Simulation summary

Task: estimate the DFT (PBE) result for WGeO4 in Cmmm (remark: doubtful: it includes the strain energy of another functional's geometry).
Answer: enthalpy of formation -1.67 eV per atom

Q: What does DFT (PBE) give for a sheet of Hf2Se3S3 (remark: doubtful)?
A: The electron affinity is 5.29 eV.